Simulation summary

freestanding Hf₀.₅Zr₀.₅O₂ membrane with (112) faces and 8 cation layers, derived from the tetragonal P42/nmc polymorph, indexing cell: 3.6 × 3.6 × 5.2 Å, cation order: alternating Hf/Zr planes, HF coverage: 3 per 37 Å² cell on each face
functional: r2SCAN+rVV10
remark: not checked against measurements; it may have no barrier to the lower form; only metastable
surface stress along the 5.06 Å cell edge (tensile positive): 1.39 N/m
diagonal component of the surface stress tensor perpendicular to the 5.06 Å lattice vector (tension taken as positive): 0.67 N/m
magnitude of the shear component of the surface stress along the 5.06 Å axis: 0.03 N/m

vacuum-separated ZrO₂ (001) slab containing 6 cation planes and constructed from the non-centrosymmetric orthorhombic structure (space group Pca2_1), polarization along the c axis, (1×2) surface cell, 1 O²⁻ added to the positive side and 1 removed from the negative side per 53 Å²
functional: r2SCAN+rVV10
remark: not checked against measurements; it may have no barrier to the lower form; only metastable
surface stress along the 5.06 Å cell edge (tensile positive): 0.03 N/m
diagonal component of the surface stress tensor perpendicular to the 5.06 Å lattice vector (tension taken as positive): 1.50 N/m
magnitude of the shear component of the surface stress along the 5.06 Å axis: 0.52 N/m